Calculated properties

According to HSE06, Hf₄PdPtNi₂Si₄ (No. 6) has an average nearest-neighbor distance around Pt (CN = 8) of 2.599 Å and an average nearest-neighbor distance around Pd (CN = 8) of 2.591 Å.